Ag2 Cu1 Nb1 Te4 (space group P4̄2m) / DFT-PBEsol / lowest zone-center optical phonon frequency (negative if imaginary) 42.48 cm^-1 / average high-frequency dielectric constant 8.896 / average κ_L at 300 K 3.634 W m-1 K-1 / basal-plane (⊥ c) lattice thermal conductivity at T = 300 K 3.295 W m-1 K-1 / lattice thermal conductivity in the c direction at 300 K 4.310 W m-1 K-1 / mean κ_lat of the monoisotopic crystal at T = 300 K 3.668 W m-1 K-1
AuBiOSe (space group P4/nmm) / TASK / average electron effective mass 0.25 mₑ